{"formula": "molybdenum at a Σ5 (001) twist grain boundary in face-centered cubic iridium", "case": "solute in place of Ir, solute density per area 1.35 nm⁻²", "xc": "r²SCAN", "closest Mo-Ir approach [Å]": 2.62, "Bader charge of the Mo solute [e]": 1.24, "normal expansion relative to the clean grain boundary [Å]": 0.00}